Q: What does r²SCAN give for a dilute B-on-Si substitution (B_Si) in CaIr3Si7 (R-3c) (remark: with a chemical potential of -0.13 eV for the replaced atom)?
A: The enthalpy of solution from the pure element is 1.86 eV.